Calculated properties

Mg3S2Se (Cm); r²SCAN; electron effective mass: 0.26 m₀
Ba4ZnHgAsP3 (P1); PBEsol; electron effective mass: 0.15 m₀
CaTeMoO6 (P-421m); r²SCAN+rVV10 (remark: doubtful); electron effective mass: 1.48 m₀
SrPb2V2O8 (R-3m); r²SCAN; electron effective mass: 1.17 m₀
Hf3TiSe8 (P1); r²SCAN (remark: doubtful); electron effective mass: 1.74 m₀
Li2AlGaSe4 (Pc); r²SCAN; electron effective mass: 0.33 m₀
Ga4BNP4 (Cm); WC; electron effective mass: 0.32 m₀
SrAuP (P213); rev-vdW-DF2; electron effective mass: 0.32 m₀
ScSbSe2Te (Cm); r²SCAN+D3(BJ); electron effective mass: 0.52 m₀
Pb3CdSSe3 (Imm2), two-dimensional (2D) nanosheet, 2L; rVV10 (remark: doubtful); electron effective mass: 0.25 m₀
ScSbSe3 (P21/m); BEEF-vdW; electron effective mass: 0.68 m₀
Zr4Au4Al3Ga (P-43m); LDA; electron effective mass: 0.33 m₀
Mg2ZnCdTe4 (I-4); HSE06; electron effective mass: 0.15 m₀
W2Mo3S4Se6 (Cm); r²SCAN+D3(BJ)-ATM (remark: doubtful); electron effective mass: 0.70 m₀
InAl4AsP4 (Imm2); mTASK; electron effective mass: 0.34 m₀
KLiAgVO4 (I-4); PBEsol; electron effective mass: 2.19 m₀
SnHg3Se4 (I-42m); r²SCAN (remark: doubtful: the gap is so narrow that the bands may be inverted); electron effective mass: 0.24 m₀
TeAsCl (P3m1), sheet, 1 layer; r²SCAN+D3(BJ); electron effective mass: 0.17 m₀
AsSeCl (P63mc); mTASK; electron effective mass: 0.38 m₀
Cd4ZnSe2S3 (P1); r²SCAN; electron effective mass: 0.13 m₀
Li2MgSnSe2S2 (Pc); r²SCAN; electron effective mass: 0.41 m₀
InSb5Se4Te5 (Cm); TASK (remark: doubtful); electron effective mass: 0.49 m₀
BaIrSbO6 (P312); HSE06; electron effective mass: 2.13 m₀
cubic K2SiF6 (Fm-3m); LDA; electron effective mass: 0.56 m₀
CsCaInBr6 (P312); r²SCAN+D4; electron effective mass: 0.80 m₀
SrPt4Sb4P2 (Cc); TASK; electron effective mass: 0.28 m₀
SrPbHf2O6 (Cm); PBEsol; electron effective mass: 0.63 m₀
Al2SiSe (I-42d); PBEsol; electron effective mass: 0.35 m₀
InAl2P2Sb (I-4m2); mBEEF; electron effective mass: 0.26 m₀
Mg4ZnCdO6 (C2); vdW-DF-cx; electron effective mass: 0.28 m₀
MgY2GeO6 (R-3); HISS; electron effective mass: 0.88 m₀
Na3LiAu4Br8 (R-3m); PBEsol; electron effective mass: 0.42 m₀